Computed values

amorphous InGaZnO$_4$ with a low mass density of 4.75 g cm⁻³, O atom (neighbours Ga at 1.87 Å (which has 4 O), In at 2.07 Å (5 O), In at 2.24 Å (6 O); 1.81 Å from the defect) at an O vacancy (charge +2; the missing O was bonded to 2 In and 1 Ga; nearest metals Ga at 2.1 Å, In at 2.3 Å, In at 3.2 Å, In at 3.2 Å and Zn at 4.0 Å), 1 eV broadening, energy scale calibrated to ZnO's measured peak
functional: r²SCAN with a full core hole
remark: such values missed their lab check; a learned potential made the glass; includes a lasting rearrangement of the glass
X-ray absorption onset E$_{onset}$ at the O K edge (0.25 Mb criterion): 531.53 eV
normalized first moment of the O K-edge XAS spectrum over 528–548 eV: 538.47 eV
O K-edge XANES peak energy (peak 1 of 4): 533.0 eV
energy of the 2nd of 4 peaks in the O K-edge XANES: 535.3 eV
O K-edge absorption peak energy (3rd of 4 peaks): 538.2 eV
oxygen K-edge absorption peak energy (4th of 4 peaks): 546.6 eV

indium gallium oxide (amorphous, 1 In per 5 Ga), O atom (neighbours Ga at 1.83 Å (which has 4 O), Ga at 1.86 Å (4 O), In at 2.15 Å (6 O)), defect-free, quenched sample 6, 1 eV broadening, energy scale calibrated to ZnO's measured peak
functional: LAK with a full core hole on r²SCAN geometries
remark: such values missed their lab check; a learned potential made the glass
X-ray absorption onset E$_{onset}$ at the O K edge (0.25 Mb criterion): 532.75 eV
normalized first moment of the O K-edge XAS spectrum over 528–548 eV: 538.73 eV
O K-edge XANES peak energy (peak 1 of 4): 534.6 eV
energy of the 2nd of 4 peaks in the O K-edge XANES: 537.1 eV
O K-edge absorption peak energy (3rd of 4 peaks): 540.6 eV
oxygen K-edge absorption peak energy (4th of 4 peaks): 547.3 eV

amorphous In-Ga oxide (In:Ga = 1:2), O atom (neighbours Ga at 1.84 Å (which has 4 O), Ga at 1.84 Å (4 O), In at 2.14 Å (7 O)), defect-free, quenched sample 3, 1 eV broadening, energy scale calibrated to ZnO's measured peak
functional: LAK with a full core hole on r²SCAN geometries
remark: such values missed their lab check; a learned potential made the glass
X-ray absorption onset E$_{onset}$ at the O K edge (0.25 Mb criterion): 532.80 eV
normalized first moment of the O K-edge XAS spectrum over 528–548 eV: 538.84 eV
O K-edge XANES peak energy (peak 1 of 3): 534.2 eV
energy of the 2nd of 3 peaks in the O K-edge XANES: 538.3 eV
O K-edge absorption peak energy (3rd of 3 peaks): 544.4 eV